K8Sb5P (space group Cm) / r²SCAN+D3(BJ) (remark: doubtful: it includes the strain energy of another functional's geometry) / energy of mixing from K4Sb3 and K4P3 in the Cmcm structure 16.86 meV/atom